First-principles data

Zr3Cu4Si4 (Immm), neutral Si vacancy, site 4i at 0 0 0.22, Si-rich
functional: DFT (r2SCAN)
formation energy: 2.3 eV

(01-12) stillwellite-type CaBPO<sub>5</sub> surface, top layer BO<sub>2</sub>, then O, from the bulk band edges
functional: hybrid DFT (HSE06)
electron affinity: 1.9 eV